First-principles data

Q: What does DD-RSH-CAM give for Zn4SSe3 (P3m1) (at 3 GPa)?
A: The calculated minimum direct energy gap is 3.245 eV.

Task: estimate the DFT-HSE06 result for Ag1 S2 Y1 (#141).
Answer: electron effective mass 0.27 m_e